Simulation summary

With HSE06 ΔSCF on r²SCAN+rVV10 geometries, we obtain for a surface Ti atom (bonded to 5 O, and to F of the adsorbate; 0.8 Å below the adsorbate-free surface's top heavy atom) beside intact adsorbed CHF3 on clean anatase TiO2(101) surface (coverage 0.86 per nm²) (remark: its lab check passed, but had no case like this; less sure for a transition metal in a compound) a XPS chemical shift of Ti 2p3/2 from the substrate component of -0.08 eV.
Calculations on a surface Ti atom (bonded to 5 N, and to S of the adsorbate; level with the adsorbate-free surface's top heavy atom; one of 2 alike) beside reacted SF4 (split into FS (on Ti) and 3 × F (on Ti)) on bare, unpassivated (100) TiN (coverage 0.86 per nm²) with RPBE ΔSCF on r²SCAN+rVV10 geometries (remark: its lab check passed, but had no case like this; other products may be lower) yield a XPS chemical shift of Ti 2p3/2 from the substrate component of 0.20 eV.
Calculations on a surface Ti atom (bonded to 8 Si, and to F of the adsorbate; level with the adsorbate-free surface's top heavy atom) beside intact adsorbed CH3F on bare C54-TiSi2(001) (coverage 0.64 per nm²) with PBEsol ΔSCF on r²SCAN+rVV10 geometries (remark: its lab check passed, but had no case like this; the thin slab distorts; the surface is metastable, as it has a lower form) yield a XPS chemical shift of Ti 2p3/2 from the substrate component of 0.59 eV.